First-principles data

With r2SCAN, we obtain for a substitutional Co impurity at the Hf site in HfZrO4 [Pc, monoclinic] (ordered alloy, ground-state structure in each charge state) (remark: the supercell may bias an open shell's anisotropy; not checked against measurements) a linear strain dependence of the formation energy under in-plane biaxial tension on (001), defect charge -3, Fermi level pinned at the valence band edge of -28 meV/% and a first derivative of the defect formation energy with respect to tensile strain, [100] uniaxial stress, q = -3, Fermi level pinned at the top of the valence band of 41 meV/%.
Calculations on N on O's site in α-Al2O3 [R-3c] (in its lowest form at each charge) with r2SCAN (remark: the supercell may bias an open shell's anisotropy; not checked against measurements) yield a slope of the defect formation energy versus biaxial strain in the (001) plane (tensile positive) for charge state 0 of -61 meV/%, a lowest slope of formation energy vs. tensile strain among defect orientations, uniaxial stress along [100], charge 0 of -42 meV/% and a maximum ∂E_form/∂ε over orientations, uniaxial tension along [100] with lateral relaxation, charge state 0 of -11 meV/%.
Calculations on interstitial Ir in beta-Si3N4 [P63/m] (in its lowest form at each charge) with HSE06 (remark: the supercell may bias an open shell's anisotropy; not checked against measurements) yield a slope of the defect formation energy versus biaxial strain in the (001) plane (tensile positive) for charge state 0 of -70 meV/%, a lowest slope of formation energy vs. tensile strain among defect orientations, uniaxial stress along [100], charge 0 of -28 meV/% and a maximum ∂E_form/∂ε over orientations, uniaxial tension along [100] with lateral relaxation, charge state 0 of -7 meV/%.
Calculations on the complex formed by a missing Ga atom and a substitutional N impurity at the O site in β-Ga2O3 (most stable geometry for each charge state) with DD-r2SCAN (remark: the supercell may bias an open shell's anisotropy; not checked against measurements) yield a linear strain dependence of the formation energy under in-plane biaxial tension on (001), defect charge +3, Fermi level pinned at the valence band edge of 119 meV/% and a first derivative of the defect formation energy with respect to tensile strain, [100] uniaxial stress, q = +3, Fermi level pinned at the top of the valence band of -4 meV/%.
With HSE06, we obtain for the complex formed by a missing N atom and a substitutional F impurity at the O site in sinoite (Si2N2O) (most stable geometry for each charge state) (remark: the supercell may bias an open shell's anisotropy; not checked against measurements) a linear strain dependence of the formation energy under in-plane biaxial tension on (001), defect charge -1, Fermi level pinned at the valence band edge of -4 meV/% and a first derivative of the defect formation energy with respect to tensile strain, [100] uniaxial stress, q = -1, Fermi level pinned at the top of the valence band of 40 meV/%.
With r2SCAN, we obtain for a vacancy of O next to interstitial H in HfSiO4 [I41/amd] (in its lowest form at each charge) (remark: the supercell may bias an open shell's anisotropy; not checked against measurements) a linear strain dependence of the formation energy under in-plane biaxial tension on (001), defect charge -2, Fermi level pinned at the valence band edge of 38 meV/%, a rate of change of the formation energy with uniaxial-stress tensile strain along [100], q = -2, Fermi energy at the valence band edge, lowest value over orientations of -24 meV/% and a formation energy change per unit tensile strain under [100] uniaxial stress, highest value over orientations, q = -2, EF at the valence band maximum of 60 meV/%.
Calculations on Al on Hf's site next to a vacancy of O in HfO2 [Pca21] (in its lowest form at each charge) with HSE06 (remark: the supercell may bias an open shell's anisotropy; not checked against measurements) yield a slope of the defect formation energy versus biaxial strain in the (001) plane (tensile positive) for charge state 0 of 78 meV/% and a dE_f/dε (uniaxial stress ∥ [100], tensile ε > 0, q = 0) of 4 meV/%.
With r2SCAN, we obtain for the complex formed by a substitutional Li impurity at the Zn site and a substitutional Li impurity at the Zn site in InGaZnO4 [P2/m, monoclinic] (no cation disorder, lowest-energy defect geometry at each charge) (remark: the supercell may bias an open shell's anisotropy; not checked against measurements) a linear strain dependence of the formation energy under in-plane biaxial tension on (001), defect charge -1, Fermi level pinned at the valence band edge of -18 meV/% and a first derivative of the defect formation energy with respect to tensile strain, [100] uniaxial stress, q = -1, Fermi level pinned at the top of the valence band of -8 meV/%.